crystal & case & theory & remark & log10 of the uptake rate on W(110) over that on Si3N4 (250 °C) & log10 of the uptake rate on W(110) over that on Si3N4 (400 °C) & log10 of the uptake rate on W(110) over that on Si3N4 (550 °C) \\
\hline
bare W(110) against amorphous Si₃N₄ having 4.3 NH₂ and 4.3 NH sites per nm² & initial uptake of MoCl5 after the inhibitor 3-hexyne (100 Pa; a layer with a one-molecule gap in each cell wherever it stays), p_precursor = 10 Pa & transition-state theory on optB88-vdW//r2SCAN+rVV10 (no better than guessing on published processes) & r2SCAN+rVV10 missed its lab check on sticking probabilities; first steps on ideal surfaces, not a film's selectivity; one patch of a glass that a learned potential made; the slab has a lower form; this approach missed its lab check on selectivity; uptake on Si3N4 may be too high; uptake on W(110) may be too high & 0.0 & 0.0 & 0.4 \\